Calculations on SrCa6La [C2/m] with r²SCAN yield a largest spin magnetic moment in an atom-centered sphere of 0.99 μ_B.

With r2SCAN+U, we obtain for xanthiosite (Ni3(AsO4)2) [P21/c] a largest spin magnetic moment in an atom-centered sphere of 1.71 μ_B and an energy of the most stable non-altermagnetic spin configuration with respect to the most stable altermagnetic one of -2.0 meV per magnetic atom.